crystal; case; functional; remark; log10 of the reverse rate constant in s⁻¹ at 300 °C, per site at unit coverages; reactive sticking coefficient at 300 °C (log10)
the reaction Ru(PhEt)(chd)* → Ru(chd)* + PhEt* on Ru(10-15); PhEt: ethylbenzene, chd: 1,3-cyclohexadiene; harmonic transition-state theory on r2SCAN+rVV10//rev-vdW-DF2; "the same calculation in rev-vdW-DF2 missed its lab check on barriers; the barrier may be too low, as DFT didn't follow the whole path"; 4.6; 0.0